## Zn2SSe (I-42d)
HSE06 results
volume: 21.5 Å³/atom

## trigonal GeSi2 (P3m1, No. 156), -2.4% uniaxial strain along [0001]
Tersoff (force field) results
volume: 20.5 Å³/atom

## Nb3Mo2Pd (P4/mmm)
PET-MAD-S 1.6 (machine-learned potential) results
volume: 16.8 Å³/atom

## tetragonal BeZnTe2 (P-4m2, No. 115), -0.8% uniaxial strain along [110]
PET-OMat-S (machine-learned potential) results
volume: 26.0 Å³/atom